Computed values

zinc-blende ZnSe (F-43m) (-2.4% uniaxial strain along [001]) was studied in PBEsol, where its E(ε) − E(0) equals 2.088 meV atom⁻¹ and its uniaxial stress σ (positive in tension) equals -1.122 GPa.
Al$_2$InN$_3$ (I$\bar{4}$m2) (-3% (001) biaxial strain) was studied in PBEsol, where its E(ε) − E(0) equals 15.49 meV atom⁻¹ and its avg. in-plane stress (+ = tension) equals -7.164 GPa.
Within MACE-MPA-0+D3(BJ) (machine-learned potential), YSeH (P$\bar{6}$m2) (+2.4% axial strain along [11$\bar{2}$0] at fixed cross-section) is found to have an E(ε) − E(0) of 5.209 meV atom⁻¹ and a uniaxial stress σ (positive in tension) of 4.119 GPa.
AlBAs$_2$ (R3m) ((0001) biaxial strain, ε$_∥$ = -2.25%, ε$_⊥$ = 0) was studied in PBE, where its E(ε) − E(0) equals 12.34 meV atom⁻¹ and its avg. in-plane stress (+ = tension) equals -4.872 GPa.
Within MACE-MPA-0 (machine-learned potential), HfSiC$_2$ (R3m) (+1% (0001) biaxial strain) is found to have an E(ε) − E(0) of 1.901 meV atom⁻¹ and an avg. in-plane stress (+ = tension) of 2.202 GPa.
Within non-SCC DFTB (tight binding), β-cristobalite SiO$_2$ (I$\bar{4}$2d) (-2% uniaxial strain parallel to [001]) is found to have an E(ε) − E(0) of 1.475 meV atom⁻¹ and a uniaxial stress σ (positive in tension) of -1.626 GPa.
Within LDA, BN (P-6m2) (+3% biaxial strain in the (0001) plane) is found to have an E(ε) − E(0) of 50.83 meV atom⁻¹ and an avg. in-plane stress (+ = tension) of 30.25 GPa.
Within Stillinger-Weber (force field), wurtzite ZnS (P6$_3$mc) (+0.5% uniaxial strain parallel to [0001]) is found to have an E(ε) − E(0) of 0.092 meV atom⁻¹ and a uniaxial stress σ (positive in tension) of 0.306 GPa.
Within PET-OMat-S (machine-learned potential), AlB2-type TiB2 (P6/mmm) (+1% biaxial strain in the (0001) plane) is found to have an E(ε) − E(0) of 3.494 meV atom⁻¹ and an avg. in-plane stress (+ = tension) of 6.549 GPa.
B2NP (P3m1) (+0.75% biaxial strain in the (0001) plane) was studied in PET-OMat-S (machine-learned potential), where its E(ε) − E(0) equals 1.588 meV atom⁻¹ and its avg. in-plane stress (+ = tension) equals 3.672 GPa.
Within SevenNet-l3i5 (machine-learned potential), NaInO2 (R-3m) (+1.2% biaxial strain in the (0001) plane) is found to have an E(ε) − E(0) of 2.840 meV atom⁻¹ and an avg. in-plane stress (+ = tension) of 2.876 GPa.
Within PBE+D3, ordered Ge$_{0.5}$Si$_{0.5}$C (P$\bar{6}$m2) (-2% uniaxial strain parallel to [1$\bar{1}$00]) is found to have an E(ε) − E(0) of 8.055 meV atom⁻¹ and a uniaxial stress σ (positive in tension) of -8.150 GPa.